Calculated properties

When Y4SrSe5 in R-3m (sheared by +0.75% between the [0001] and [1-100] axes) is calculated with r²SCAN, the computed band gap is 0.00 eV. We ran r²SCAN on WZnO4 in P2/c (under biaxial strain of -2% in the (010) plane) and found that its hole mass (harmonic mean over directions) is 1.031 m_e, its energy relative to the unstrained cell is 7.741 meV/atom and its mean in-plane stress, positive in tension is -5.687 GPa.